Simulation summary

## D022 TaAl3 in I4/mmm, on the lattice of TaGa3
DFT (PBEsol) results
mean nearest-neighbour distance: 2.671 Å
mean distance d_avg of the 12 nearest atoms from the Al site: 2.802 Å

## tetragonal CMg₆NZn₂ in P4/mmm, No. 123, (100) in-plane biaxial strain of +1.6%, no out-of-plane cell relaxation
DFT (PBE) results
mean nearest-neighbour distance: 2.359 Å
minimum distance from N to its nearest neighbors: 2.175 Å
distance from N to its farthest first-shell neighbor: 2.210 Å

## trigonal ordered In₀.₅Al₀.₅Sb in P3m1, No. 156, +5.4% shear deformation between [112̄0] and [0001]
DFT (PBEsol) results
mean nearest-neighbour distance: 2.705 Å
minimum distance from Al to its nearest neighbors: 2.676 Å
distance from Al to its farthest first-shell neighbor: 2.725 Å

## rhombohedral B₄GaN₅ in R3m, No. 160, (101̄0) in-plane biaxial strain of +2%, no out-of-plane cell relaxation
r2SCAN meta-GGA results
mean nearest-neighbour distance: 1.591 Å
minimum distance from N to its nearest neighbors: 1.531 Å
distance from N to its farthest first-shell neighbor: 1.669 Å

## ZnSiSb2 in R3m, on the lattice of ZnSiBi2
DFT (PBE) results
mean nearest-neighbour distance: 2.689 Å
mean distance d_avg of the 4 nearest atoms from the Sb site: 2.755 Å

## monoclinic PtS₄Ti in P2/m, No. 10, in the ZrPtS₄ lattice
PBE+D3(BJ) results
mean nearest-neighbour distance: 2.422 Å
mean distance d_avg of the 6 nearest atoms from the Ti site: 2.455 Å

## CdHgZnTe3 in P3m1, -3.6% biaxial strain in the (0001) plane, other dimensions held
DFT (PBEsol) results
mean nearest-neighbour distance: 2.660 Å
minimum distance from Zn to its nearest neighbors: 2.578 Å
distance from Zn to its farthest first-shell neighbor: 2.620 Å

## cubic zinc gallate in Fd3̄m, No. 227, in the ZnAl₂O₄ lattice
DFT (PBEsol) results
mean nearest-neighbour distance: 1.911 Å
mean distance d_avg of the 6 nearest atoms from the Ga site: 1.944 Å

## trigonal lanthanum oxide in P3̄m1, No. 164, in the Nd₂O₃ lattice
DFT (PBEsol) results
mean nearest-neighbour distance: 2.337 Å
mean distance d_avg of the 7 nearest atoms from the La site: 2.426 Å

## monoclinic LuO₇Si₂Y in C2, No. 5, (001) in-plane biaxial strain of -2.25%, no out-of-plane cell relaxation
DFT (PBE) results
mean nearest-neighbour distance: 1.731 Å
minimum distance from Si to its nearest neighbors: 1.624 Å
distance from Si to its farthest first-shell neighbor: 1.637 Å

## orthorhombic GeO₈Si₂Sn in Immm, No. 71, +4.5% shear deformation between [001] and [100]
DFT (PBEsol) results
mean nearest-neighbour distance: 1.815 Å
minimum distance from Si to its nearest neighbors: 1.785 Å
distance from Si to its farthest first-shell neighbor: 1.911 Å

## Li2Zn2PAs in R3m, +3.6% biaxial strain in the (0001) plane, other dimensions held
DFT (PBE) results
mean nearest-neighbour distance: 2.544 Å
minimum distance from Zn to its nearest neighbors: 2.484 Å
distance from Zn to its farthest first-shell neighbor: 3.018 Å

## tetragonal MoO₆Re in P4/mmm, No. 123, (001) in-plane biaxial strain of +2%, no out-of-plane cell relaxation
DFT (PBEsol) results
mean nearest-neighbour distance: 1.901 Å
minimum distance from Mo to its nearest neighbors: 1.917 Å
distance from Mo to its farthest first-shell neighbor: 1.926 Å

## ordered Bi₂Te₁.₅Se₁.₅, freestanding sheet
DFT (PBE) results
mean nearest-neighbour distance: 2.981 Å
distance between the outermost atomic planes: 7.449 Å
lattice parameter along the a axis: 4.306 Å
unit-cell parameter b: 7.465 Å
average Te-site bond length (first coordination sphere): 3.159 Å

## WMo2ReS8 in P3m1, +1% biaxial strain in the (0001) plane, other dimensions held
PBE+D3(BJ) results
mean nearest-neighbour distance: 2.405 Å
minimum distance from W to its nearest neighbors: 2.414 Å
distance from W to its farthest first-shell neighbor: 2.414 Å

## MoS₂Se₂Sn, freestanding sheet
DFT (PBEsol) results
mean nearest-neighbour distance: 2.469 Å
distance between the outermost atomic planes: 3.132 Å
lattice parameter along the a axis: 3.458 Å
unit-cell parameter b: 6.588 Å
mean distance d_avg of the 6 nearest atoms from the Mo site: 2.494 Å